Calculated properties

Calculations on the decomposition of surface-bound CH$_{2}$CHCHC to surface-bound CHCHCHC and hydrogen adatom on Rh(211) with r²SCAN+rVV10//rev-vdW-DF2 (remark: the same calculation in rev-vdW-DF2 missed its lab check; the slab's lower magnetic state isn't used) yield an activation energy (E$_{a}$) relative to the adsorbed reactant state of 0.54 eV.
Calculations on the elementary step MoCl$_{4}$* → MoCl$_{3}$* + Cl* on Cl-covered Mo(110) with 5.3 preadsorbed Cl atoms per nm² (1.12 nm² cell) with r²SCAN+rVV10//rev-vdW-DF2 (remark: the same calculation in rev-vdW-DF2 missed its lab check on clean surfaces' barriers; the layer rearranges into a higher form than its reference, and a lower one may exist; it may split as it lands; further bonds break past the saddle) yield an activation energy (E$_{a}$) relative to the adsorbed reactant state of 0.88 eV.
With optB88-vdW//rev-vdW-DF2, we obtain for the surface reaction CH$_{3}$CH(CH$_{3}$)NH$_{2}$_ads → CH$_{3}$CH(CH$_{3}$)NH_ads + H_ads on NiSi(111), Ni/Si termination (remark: the same calculation in rev-vdW-DF2 missed its lab check) an activation energy (E$_{a}$) relative to the adsorbed reactant state of 0.76 eV and a transition-state energy relative to the gas-phase reactant of -0.83 eV.
With r²SCAN+rVV10//rev-vdW-DF2, we obtain for the reaction OBO* → BO* + O* on Ru(10-15) (remark: the same calculation in rev-vdW-DF2 missed its lab check) an activation energy (E$_{a}$) relative to the adsorbed reactant state of 1.18 eV.
Calculations on decomposition of adsorbed CC(CF$_{3}$)O to adsorbed CF$_{3}$CO and adsorbed atomic carbon on the Ir(211) surface with RPBE//rev-vdW-DF2 yield an activation energy (E$_{a}$) relative to the adsorbed reactant state of 0.87 eV.
With optB88-vdW//rev-vdW-DF2, we obtain for the reaction Cu(dmap)* → Cu(CH3N(CH3)CH2CH(CH2)O)* + H* on Al-terminated θ-CuAl2(001) (dmap: 1-dimethylamino-2-propoxide) (remark: the same calculation in rev-vdW-DF2 missed its lab check) an activation energy (E$_{a}$) relative to the adsorbed reactant state of 1.66 eV.